## YLu2F3Br6 (C2/m)
r2SCAN+D3(BJ) results
average distance between Lu and its 2 nearest neighbours: 2.117 Å